Mo₃Ta₂ [#139] by HSE06 => C33 443.7 GPa, C44 66.34 GPa, Voigt-Reuss-Hill Poisson ratio ν_VRH 0.338, longitudinal acoustic velocity (polycrystalline average) 5.338 km s⁻¹, transverse sound velocity vt of the polycrystalline aggregate 2.644 km s⁻¹, elastic Debye temperature θD 348.4 K
CClN [#107] by TASK => average electron effective mass 1.44 m0
CsAgCdSe2 [I-4m2], on the lattice of CsAgCdTe2 by GW (G₀W₀@r²SCAN) => reflectance R at λ = 589 nm 17.63 %, optical constant n at 589 nm 2.426, imaginary refractive index (589 nm) 0.209, optical constant n at 193 nm 2.228, imaginary refractive index (193 nm) 1.384
YAlCu2O2Se2 [P4mm] by r2SCAN => formation energy per atom -1.72 eV atom⁻¹
BiCa₂NaO₅ [#71] by AM05 => average electron effective mass 0.53 m0
TaNbSSe3 [P-3m1], at 8 GPa by LDA => DOS near EF (about ±0.4 eV) 0.675 states/eV per atom
Zn₂HgCdTe₄ [#6] by HSE06 => formation energy per atom -0.50 eV atom⁻¹
CrNb₆ [#12] by PET-OMat-S (machine-learned potential) => formation energy per atom 0.06 eV atom⁻¹
TiZrO₄ [#113], -1% uniaxial strain along [001] by PBEsol => directional harmonic mean hole mass ⟨1/mh*⟩⁻¹ 2.614 m0, strain-induced change in total energy 1.418 meV per atom, axial stress under uniaxial loading (tensile positive) -3.832 GPa
CuFr₄Br₃ [#65] by PET-MAD-S 1.6+D3(BJ) (machine-learned potential) (remark: doubtful: it relaxed to a cell whose proportions differ from the given one's by over 8%) => compression modulus 13 GPa
NiPt₂Ru₅ [#166] by PBEsol => total magnetic moment per atom 0.11 μB per atom
Sr2Pd3ZnGa4 [P-4m2] by r2SCAN => DOS near EF (about ±0.2 eV) 0.493 states/eV per atom, GH 20.65 GPa, E_Hill 57.06 GPa, C11 120.2 GPa, C12 43.25 GPa, C13 74.51 GPa